Calculations on the gas-phase dissociative ionization e⁻ + Ti(SiH3)(NMe2)3 → Ti(SiH3)(NMe2)2 + NMe2⁺ (rearranged) + 2 e⁻ with r²SCAN-D4//ωB97X-D3(BJ) (remark: not checked against measurements) yield a thermochemical reaction threshold ΔE(0 K) of 9.56 eV.

Calculations on the reaction O-Ti(C5Me5)(OMe)2* + O3 → O-Ti(OMe)2(C5Me5O3)* (oxidant's insertion; following O-H* + Ti(C5Me5)(OMe)3 → O-Ti(C5Me5)(OMe)2* + MeOH; the grafted Ti is bonded to one O of the surface) on hydroxylated α-cristobalite SiO2(101) with 4.9 single silanols per nm² (1.63 nm² cell) with HSE06-D3(BJ)//r²SCAN+rVV10 (remark: not checked against measurements; one determinant describes ozone poorly) yield an apparent activation energy (TS relative to the separated reactants) of 0.29 eV and a reverse reaction barrier, largest minimum-to-saddle-point rise of 1.18 eV.

Calculations on a Cu interstitial defect (Cu_{i}) in α-Al2O3 (R-3c) (net spin 1 μB at charge 0 and 0 μB at charge -1, in a metastable form at charge -1) with DD-r²SCAN (remark: one charge is never the lowest (negative U)) yield a configuration coordinate displacement ΔQ for the 0/-1 transition of 6.49 amu^½ Å and a peak atomic displacement for the 0/-1 charge-state pair of 0.66 Å.

With HSE06 on r²SCAN geometries, we obtain for Be-doped SiGe (F-43m, 7.3×10²⁰ cm⁻³, 3.12% of Ge sites substituted) (ordered alloy, periodic array of neutral dopants, at the undoped r2SCAN lattice, no spin-orbit coupling) (remark: not checked against measurements) an E_V − E_F (undoped host with the same number of holes in jellium) of 0.454 eV.

Calculations on a Zn substitutional on In adjacent to a H interstitial defect (Zn_{In}–H_{i}) in bixbyite In2O3 (in its lowest form at each charge) with DD-r²SCAN (remark: not checked against measurements) yield a transition level ε(0/+1) measured from the VBM of 0.91 eV, a rate of change with pressure of E_T − E_V for the (+1/0) level of -14 meV/GPa and a shift per unit pressure of the (+1/0) trap depth measured from the conduction band edge, E_C − E_T of 49 meV/GPa.

Calculations on an O atom (bonded to 3 In and 1 Zn; to 4 In without the defect; 3.74 Å from the defect) at interstitial H (charge -1; as H on metal; nearest metals Zn at 1.6 Å, Zn at 1.8 Å, Zn at 3.0 Å, Zn at 3.6 Å and Ga at 3.7 Å) in amorphous 3:1:2 indium-gallium-zinc oxide with r2SCAN (remark: not checked against measurements; a learned potential made the glass; usually not the lowest form at this charge; includes a lasting rearrangement of the glass; without the cell's charged background, about 0.2 eV higher per unit of positive charge; with the core hole its sign may differ) yield an O 1s BE shift (initial state only) vs. mean O BE of the defect-free film of -0.10 eV and an initial-state oxygen 1s core-electron binding energy minus that of the same atom without the defect of -0.01 eV.

Calculations on Hf0.5Zr0.5O2:Y,H (P21/c monoclinic) with 6.25% cation-site Y and 3.12% anion-site H (stress-free, one quasi-random Hf15Zr15Y2O62H2 cell) with r²SCAN+rVV10 yield a mass density of 7.740 g/cc and an effective polar-mode frequency of 355 1/cm.

With PBEsol on HSE06 geometries, we obtain for N on O's site next to Nb on Hf's site in monoclinic HfO2 (P21/c) (charge +1, spin 1/2, on the O site with 3 Hf at a mean 2.08 Å, about C1 symmetry, nucleus: N with 1 Nb at 2.01 Å and 2 Hf at 2.17 to 2.23 Å, part of the defect and with the most spin) (remark: this charge is never the stable one) an a_iso(¹⁴N) of 14.1 MHz, an axial part b of the ¹⁴N hyperfine interaction (A∥ = a_iso + 2b) of 31.3 MHz, a ¹⁴N NQCC of 5.61 MHz and a Voronoi atomic spin population ρ of 0.725 electrons.

Calculations on O2 on O-precovered Ir(211) (9.1 O/nm²) (1.09 nm² cell) with RPBE//rev-vdW-DF2 (remark: the same calculation in rev-vdW-DF2 missed its lab check on clean surfaces; the layer rearranges into a higher form than its reference, and a lower one may exist; it may split as it lands; the layer has a lower arrangement that the search missed; the search may have missed a lower arrangement of the layer) yield a weakening of adsorption relative to the clean surface (positive if weaker) of 1.92 eV.

Calculations on the gas-phase dissociative electron attachment e⁻ + MnCp(CO)(NH3) → Mn(CO)(NH3) + Cp⁻ with B2GP-PLYP-D3(BJ)//ωB97X-D3(BJ) (remark: not checked against measurements; a ground state's spin is unsure; spin-contaminated) yield a thermochemical reaction threshold ΔE(0 K) of 1.50 eV.

With ωB97M-V//ωB97X-D3(BJ), we obtain for gaseous WBr3Cl2 a spin multiplicity of the ground state of 2.

Calculations on the reaction H(g) + NH2* → NH* + H2(g) (abstraction by a radical) at a surface C atom on otherwise H-terminated diamond (110) surface (a neighbouring C bears H, 1.07 nm² cell) with rev-vdW-DF2//r²SCAN+rVV10 (remark: r2SCAN+rVV10 missed its lab check on barriers) yield an E_a from the adsorbed state of 0.05 eV, an apparent activation energy (TS relative to the separated reactants) of -0.21 eV, a barrier for the back reaction of the adsorbed products of 0.46 eV and an energetic span δE, max(E_j − E_i) with state j after state i, desorption included of 0.07 eV.